DFT results

Mo(acac)3/N2H4 thermal ALD process for Mo on Mo(110), doses: 10 Pa for 2 s then 100 Pa for 10 s, with 5 s purges, acac: acetylacetonate; a mean-field microkinetic model on r2SCAN+rVV10//rev-vdW-DF2 (worse than guessing on published processes) (remark: this model missed its lab check; the precursor already loosens a ligand as it lands; the model has no sink for the precursor's carbon, so any that stays limits growth; saturation is unsure, as dense layers rebuild the surface; no growth of Mo, with solid C favoured; that may be false, as this functional puts deposition too far uphill); net number of Mo atoms deposited per unit area per cycle at 200 °C: 0.00 atoms/nm²; net number of Mo atoms deposited per unit area per cycle at 300 °C: 0.00 atoms/nm²